* MoPt2-type Ni₂Cr: DFT-r2SCAN G 104 GPa, E 262 GPa, Poisson's ratio (μ) 0.26, density ρ 8.44 g/cm³, hydrostatic bulk modulus 182 GPa, elastic anisotropy index Aᵁ 1.2
* tetragonal AlTa₄P [P4/mcc]: DFT-r2SCAN unscreened free-carrier plasma energy ħω_p 2.53 eV, lowest principal unscreened plasma frequency 2.45 eV, lowest plasmon energy 20.91 eV, solar energy absorption of an opaque layer 43 %, daylight transmission at 10 nm thickness 18 %, hyperbolic bandwidth 0.00 eV
* Ac3SiSe2 [Immm]: r2SCAN+rVV10 interband part of Im ε(ω) at a photon energy of 0.5 eV 4.3, interband part of Im ε(ω) at a photon energy of 0.75 eV 1.3, interband part of Im ε(ω) at a photon energy of 1 eV 2.5, interband part of Im ε(ω) at a photon energy of 1.25 eV 5.0, interband part of Im ε(ω) at a photon energy of 1.5 eV 5.8, interband part of Im ε(ω) at a photon energy of 2 eV 4.8
* Ag2CuTaS4 [Pmn21]: DFT-r2SCAN valence-band separation E_v1 − E_v2 0.28 eV
* orthorhombic CuBiO₃ [Pnma]: GW (G0W0 from r2SCAN) calculated energy band gap 1.4 eV
* monoclinic caesium magnesium phosphate (CsMgPO₄) [P2₁/c]: r2SCAN shifted to the HSE06 gap photon energy at which the direct absorption coefficient reaches 1 μm⁻¹ 7.89 eV, calculated absorption onset relative to the band gap 1.46 eV, photon energy at which the direct absorption coefficient reaches 10 μm⁻¹ 8.20 eV, direct optical absorption coefficient α at λ = 589 nm 0.00 per μm, ideal PCE at 0.5 μm absorber thickness (direct transitions only) 0.0 %
* orthorhombic RhEu₃ [Pnma]: DFT-r2SCAN PDOS(E_F) of europium 5d orbitals per eV per atom of Eu 0.52, PDOS(E_F) of europium 4f orbitals per eV per atom of Eu 0.42, PDOS(E_F) of rhodium 4d orbitals per eV per atom of Rh 0.29
* Nb5Te8 [P312]: r2SCAN+rVV10 atomic volume 26 Å3/atom
* Tb5Au2Bi [I4/mcm]: DFT-r2SCAN electric field gradient (EFG) V_zz at bismuth nuclei -13.7 ×10²¹ V/m², EFG asymmetry (Bi) 0.00, unsigned quadrupole coupling constant (QCC) of Bi 140 MHz, max. NQR freq. (Bi) 23.4 MHz
* orthorhombic Al₂IrCr₂B₂ [Cmmm]: DFT-r2SCAN size of the spin moment per chromium atom with spin-orbit interaction included 0.40 Bohr magnetons, net spin magnetisation including spin-orbit coupling 0.77 μB per formula unit
* tetragonal Au₂CuV [P4/mmm]: DFT-r2SCAN L* 83, CIELAB red-green coordinate a* -1, b* (CIELAB color) 2, C*_ab 2
* tetragonal Cu₃KRb₄F₁₂ [I4/mmm]: r2SCAN shifted to the HSE06 gap refractive index perpendicular to the c axis at 589 nm 3.85, n_c(589 nm) 1.74